DFT results

zinc blende gallium(III) phosphide (space group F-43m), hafnium at the gallium position ($\mathrm{Hf_{Ga}}$), charge -1, spin 1, about C3v symmetry, nucleus: P with 3 Ga at 2.34 Å and 1 Hf at 2.49 Å, 2.49 Å from the atom with the most spin by hybrid DFT (HSE06) (remark: the isotropic part lacks core polarization) -> isotropic ³¹P hyperfine coupling constant -40.6 MHz, ³¹P anisotropic hyperfine coupling constant b (A∥ = a + 2b) -0.56 MHz